Computed values

Task: estimate the RPBE result for Al at the Σ9 (114)[1-10] symmetric tilt grain boundary in fcc Cu (0.92 solute atoms per nm²) (remark: the same calculation in r2SCAN missed its lab check; a lower structure may exist).
Answer: segregation energy from its most stable site in bulk Cu (negative if bound) (most stable site) -0.03 eV